First-principles data

Task: estimate the r2SCAN+rVV10 result for amorphous Ge–Se (8 at.% Ge and 92 at.% Se) (remark: a learned potential made the glass).
Answer: ρ 4.194 g/cm^3, tensile modulus 11.9 GPa, mean coordination number (MCN) 2.16, mean bond distance 2.365 angstrom and formation energy E$_f$ 0.0184 eV per atom

Q: What does r2SCAN+rVV10 give for amorphous Ge–Si–Te–Se (24 at.% Ge, 10 at.% Si, 25 at.% Te and 41 at.% Se) (remark: a learned potential made the glass)?
A: The ρ is 4.426 g/cm^3, the tensile modulus is 18.2 GPa, the mean coordination number (MCN) is 2.70, the mean bond distance is 2.458 angstrom and the formation energy E$_f$ is -0.155 eV per atom.